hybrid DFT (HSE06) gives RbZnP (space group P6_3/mmc) a calculated minimum direct band gap of 1.50 eV. hybrid DFT (HSE06) predicts that NaGaH4 (sodium tetrahydrogallate) (space group C222_1) has a calculated minimum direct band gap of 5.81 eV. HSE06+D3 gives BiB3O3S3 (space group R3) a calculated minimum direct band gap of 2.48 eV, a calculated energy gap including spin-orbit interaction of 1.52 eV, a mass density of 3.73 g/cm³ and an energy above the lowest-energy combination of other phases of 97 meV/atom. hybrid DFT (HSE06) gives K4NaTe3 (space group I4/m) a calculated minimum direct band gap of 0.91 eV.